First-principles data

Within DFT (LDA), Zr2VCo2Cu (#11) (remark: doubtful: it includes the strain energy of another functional's geometry) is found to have an E_f of -0.26 eV atom⁻¹.